Computed values

When a 2D sheet of Pt2Se3Te [C2/m] (layer count 3) is calculated with rVV10, the calculated band gap is 0.00 eV.

We ran HSE on the scandium rhodium copper boride Sc2Rh5CuB2 [P4/mbm] and found that its density of states within about 0.4 eV of the Fermi level is 0.318 states/eV per atom.

When a (001)-oriented surface of Ru-Ni compound RuNi4 [Immm] (12.4 Å thin film) is calculated with GGA-PBEsol, the density of states within about 0.2 eV of the Fermi level is 1.403 states/eV per atom.

We ran r²SCAN on the (110) surface of KNaZnO2 [C2/c] (9.7 Å film) and found that its surface energy is 0.64 J/m2.

When Cr incorporated on the Fe sublattice (next to 2 Co, 4 Fe, 2 Ni and 4 Pt) in Fe-Co-Pt-Ni compound Fe6Co3Pt4Ni3 [Cmmm] (site fraction 1/12) is calculated with HSE (remark: doubtful: it includes the strain energy of another functional's geometry), the substitution energy is 0.97 eV.

We ran vdW-DF on a neutral F monovacancy (site 2 of 2) in rubidium bismuth fluoride Rb3BiF6 [R3] (30-atom cell, μi = μi(pure element)) (remark: doubtful: it includes the strain energy of another functional's geometry) and found that its defect formation energy is 4.97 eV.

When a (100)-oriented surface of NaHgPS4 [I-4] (6.3 Å thin film) is calculated with DFT-LDA, the electron affinity is 3.53 eV.

We ran r2SCAN+D3(BJ)-ATM on the (110) surface of Pt2Pd [I4/mmm] (7.8 Å film) and found that its surface energy is 2.20 J/m2.

We ran r²SCAN on a neutral N monovacancy (site 2 of 3) in zirconium niobium nitride ZrNb2N3 [P-6m2] (calculated in a cell of 48 atoms) and found that its mean outward shift of the defect site's first shell of neighbours is -0.003 Å and its largest shift of a host atom is 0.060 Å.

We ran HSE on HfPo [Fm-3m] and found that its density of states within about 0.2 eV of the Fermi level is 0.911 states/eV per atom and its mean Fermi velocity is 6.131 10⁵ m/s.

We ran GGA-PBEsol on Al4Te3S3 [Cm] (remark: doubtful) and found that its mean electron mass is 0.43 m_e.

When Al4N3P [Pm] is calculated with GGA-PBEsol, the energy of formation is -1.06 eV/atom.

We ran PBEsol+DMFT on a neutral Al monovacancy (8-fold site) in Rh-Co-Al compound Rh3CoAl4 [P4/mmm] (calculated in a cell of 32 atoms) and found that its largest lasting moment of a d shell in the paramagnet is 0.188 μB and its largest instantaneous moment of a d shell is 1.363 μB.

We ran PET-MAD-S 1.6 (machine-learned potential) on the zirconium titanium bismuth antimonide Zr2Ti2BiSb [I4mm] and found that its bulk modulus is 100 GPa.

When a (110)-oriented surface of Ca-Ga compound Ca5Ga [P4/mmm] (7.9 Å thin film) is calculated with GGA-PBEsol, the density of states within about 0.2 eV of the Fermi level is 1.075 states/eV per atom.

When the (110) surface of ScAg2Zn [P4mm] (4.7 Å film) is calculated with HSE, the work function is 3.81 eV.

When Zr2W2C3 [R-3m] is calculated with GGA-PBEsol, the bulk modulus is 279 GPa.

When a (11-20)-oriented surface of lithium tin bismuth telluride LiSn3BiTe5 [R3m] (8.8 Å thin film) is calculated with HSE, the surface energy is 0.21 J/m2.

We ran DFT-LDA on a (100)-oriented surface of silver cadmium aluminum oxide AgCd2AlO4 [I-42m] (10.1 Å thin film) and found that its ionization energy is 6.78 eV.

When NbV3Cr2Co2 [I4mm] is calculated with r²SCAN (remark: doubtful: the reference from which the result counts may be unsound), the energy of mixing from V2CrCo and Nb2CrCo in the P4/mmm structure is 0.611 meV/atom.

When a (100)-oriented surface of Ti-Co-Pt-Ga compound TiCoPtGa [I-4m2] (3.9 Å thin film) is calculated with SCAN+rVV10 (remark: doubtful: it includes the strain energy of another functional's geometry), the surface energy is 2.51 J/m2.

When a neutral In monovacancy (site 1 of 2) in Y-In-Al compound Y12In3Al [P4/mmm] (32-atom cell, μi = μi(pure element)) is calculated with HSE (remark: doubtful: it includes the strain energy of another functional's geometry), the defect formation energy is 4.09 eV.

When Cu2As2ClF9 [P1] (short dopant–dopant distance) is calculated with LDA+U (remark: not the ground state; doubtful: it includes the strain energy of another functional's geometry), the interaction energy of the pair (negative for attraction) is -0.046 eV.

We ran GGA-PBEsol on Nb2CuC MAX phase and found that its density of states within about 0.4 eV of the Fermi level is 0.668 states/eV per atom.

When Ba4N2HBr [R-3m] is calculated with DFT-LDA (remark: doubtful: it includes the strain energy of another functional's geometry), the energy of formation is -1.33 eV/atom.

We ran DFT-LDA on the (100) surface of Y3Pd [Pnma] (10.4 Å film) (remark: doubtful: it includes the strain energy of another functional's geometry) and found that its surface energy is 1.44 J/m2.

We ran GGA-PBEsol on Mn incorporated on the Co sublattice in Ir-Rh-Co-Cu compound IrRhCoCu [P3m1] (site fraction 1/9) and found that its density of states within about 0.4 eV of the Fermi level is 1.065 states/eV per atom, its spin polarisation near the Fermi level is 9.97 %, its net spin moment of the cell is 22.4 μB and its largest spin moment on one atom is 1.995 μB.

We ran optB88-vdW on a (001)-oriented film of lanthanum nickel silicide La2Ni3Si2 (thickness: approx. 12 Å, indexing: ordered cell, substitution: Pt for outermost Ni) and found that its work function is 4.44 eV.

We ran rMS-RPBEl on a (001) film of KNaZnSe2 (about 8 Å thick (on the ordered crystal's own axes)) and found that its ionization energy is 4.54 eV.

When La2NSeF [C2/m] is calculated with GGA-PBEsol, the lowest optical phonon at the zone centre (negative if imaginary) is 64.23 cm⁻¹.

We ran r²SCAN on S incorporated on the C sublattice in H-phase Ti2AlC (site fraction 1/8) and found that its density of states within about 0.4 eV of the Fermi level is 0.417 states/eV per atom.

We ran HISS on a (100)-oriented surface of magnesium zinc telluride MgZn2Te3 [I-4m2] (10.9 Å thin film) and found that its ionization energy is 6.16 eV.